First-principles data

Q: What does PBEsol give for a Zr atom occupying a Hf lattice site (ZrHf) in C15 HfZn2 in No. 227 (1 in every 8 substituted)?
A: The substitution energy E_sub is -0.21 eV.

Task: estimate the PET-MAD-S 1.6 (machine-learned potential) result for a Ta atom occupying a Nb lattice site (TaNb) in trigonal Nb-W-Al compound NbWAl10 in No. 149 (1 in every 4 substituted).
Answer: substitution energy E_sub 0.24 eV

Q: What does PBE give for an Al atom occupying a Si lattice site (AlSi) (site 1 of 3) in trigonal ordered Sn0.5Si0.5C in No. 156 (1 in every 9 substituted) (remark: doubtful: it includes the strain energy of another functional's geometry)?
A: The substitution energy E_sub is 0.61 eV.

Q: What does PBE give for a Se atom occupying a Sb lattice site (SeSb) in cubic ordered InSb0.25As0.75 in No. 215 (1 in every 4 substituted) (remark: doubtful: it includes the strain energy of another functional's geometry)?
A: The substitution energy E_sub is -0.54 eV.

Task: estimate the r2SCAN+D3(BJ) result for a Cl atom occupying a S lattice site (ClS) (site 1 of 5) in trigonal Hf3 S5 Se1 in No. 156 (1 in every 20 substituted).
Answer: substitution energy E_sub 0.13 eV

Task: estimate the LAK result for a Hg atom occupying an Al lattice site (HgAl) in TiSi2-type RuAl2 (1 in every 16 substituted) (remark: doubtful: it includes the strain energy of another functional's geometry).
Answer: substitution energy E_sub 3.88 eV

Q: What does PBEsol give for a Bi atom occupying a Si lattice site (BiSi) in fluorite-type CoSi2 (1 in every 16 substituted) (remark: doubtful: it includes the strain energy of another functional's geometry)?
A: The substitution energy E_sub is 3.22 eV.

Task: estimate the rSCAN result for a Ge atom occupying an As lattice site (GeAs) in rhombohedral Al1 As1 Ga1 Sb1 in No. 160 (+0.8% biaxial strain in the (0001) plane (indexed on the ordered cell), 1 in 7) (remark: doubtful: it includes the strain energy of another functional's geometry).
Answer: substitution energy E_sub 1.37 eV

Task: estimate the r2SCAN+rVV10 result for a Ni atom occupying a Zn lattice site (NiZn) (site 2 of 6) in monoclinic ordered Mg0.25Zn0.75O in No. 6 (1 in every 12 substituted) (remark: doubtful: it includes the strain energy of another functional's geometry).
Answer: substitution energy E_sub 1.74 eV

Task: estimate the PET-OMAD-S (machine-learned potential) result for a Sb atom occupying a Se lattice site (SbSe) in trigonal S3 Se1 Ta1 W1 in No. 156 (1 in every 4 substituted) (remark: doubtful: it includes the strain energy of another functional's geometry).
Answer: substitution energy E_sub 1.61 eV

Task: estimate the LDA result for a Ni atom occupying a Pt lattice site (NiPt) in hexagonal magnesium platinum silicide (Mg2PtSi) in No. 194 (1 in every 8 substituted).
Answer: substitution energy E_sub 1.40 eV

Q: What does rev-vdW-DF2 give for a Zn atom occupying a Ga lattice site (ZnGa) in trigonal Ga-Al compound GaAl2 in No. 164 (1 in every 9 substituted) (remark: doubtful: it includes the strain energy of another functional's geometry)?
A: The substitution energy E_sub is 0.09 eV.

Q: What does PET-OMat-S (machine-learned potential) give for a Ca atom occupying a La lattice site (CaLa) in hexagonal lanthanum ruthenium silicide (LaRu3Si2) in No. 191 (1 in every 6 substituted) (remark: doubtful: this method may have relaxed the cell to another structure than the given one)?
A: The substitution energy E_sub is 1.03 eV.

Q: What does r2SCAN give for an O atom occupying a N lattice site (ON) (site 2 of 6) in trigonal indium gallium aluminum nitride (In2Ga3AlN6) in No. 156 (1 in every 18 substituted) (remark: doubtful)?
A: The substitution energy E_sub is -1.54 eV.

Q: What does LDA give for P substituting for Se (site 4 of 6) in Hf4SSe6Te in Pm (1 in 12) (remark: doubtful: it includes the strain energy of another functional's geometry)?
A: The substitution energy E_sub is 1.65 eV.

Task: estimate the PET-MAD-S 1.6 (machine-learned potential) result for a Ga atom occupying a Zn lattice site (GaZn) (site 1 of 5) in monoclinic ordered ZnSe0.4Te0.6 in No. 8 (1 in every 15 substituted).
Answer: substitution energy E_sub 0.58 eV

Q: What does PET-OMat-S (machine-learned potential) give for a Se atom occupying a Br lattice site (SeBr) in cubic Br1 Cl1 Na6 O2 in No. 225 (1 in every 4 substituted)?
A: The substitution energy E_sub is 1.33 eV.

Q: What does PBEsol give for an Y atom occupying a Ca lattice site (YCa) in cotunnite-type CaH2 (1 in every 8 substituted) (remark: doubtful: it includes the strain energy of another functional's geometry)?
A: The substitution energy E_sub is 0.46 eV.

Task: estimate the PBEsol result for a Sb atom occupying a Ge lattice site (SbGe) in trigonal C1 Ge1 Si4 in No. 156 (1 in every 4 substituted).
Answer: substitution energy E_sub 0.63 eV

Task: estimate the PET-MAD-S 1.6 (machine-learned potential) result for a Sn atom occupying an Al lattice site (SnAl) in A15 Nb3Al in No. 223 (1 in every 8 substituted).
Answer: substitution energy E_sub 0.04 eV

Q: What does PBEsol give for a Ga atom occupying an Al lattice site (GaAl) (next to 2 Ag, 6 Al and 4 Ta) in tetragonal Ta-Ag-Al compound Ta2AgAl5 in No. 123 (1 in every 20 substituted)?
A: The substitution energy E_sub is 0.06 eV.

Q: What does PBE give for Ta substituting for Zr in Hf3ZrO8 in P-4m2 (1 in 4)?
A: The substitution energy E_sub is 3.42 eV.

Task: estimate the r2SCAN+D3(BJ) result for Mg substituting for Sb (3-fold site) in Sb2SSeI2 in Pmn21 (1 in 8) (remark: doubtful: it includes the strain energy of another functional's geometry).
Answer: substitution energy E_sub -1.16 eV

Q: What does WC give for a vanadium atom occupying a Ti lattice site in orthorhombic titanium oxide (TiO2) in No. 62 (1 in every 8 substituted) (remark: doubtful: it includes the strain energy of another functional's geometry)?
A: The substitution energy E_sub is 2.38 eV.